Simulation summary

Formula; Symmetry; Method; Potassium electric field gradient (V_zz) [×10²¹ V/m²]; η of the EFG at K; Size of the K NMR quadrupolar coupling C_Q [MHz]; K NQR frequency ν_NQR (highest line) [MHz]
KIn3Cl4; P2/c, No. 13; r2SCAN+rVV10; -1.18; 0.69; 1.73; 0.929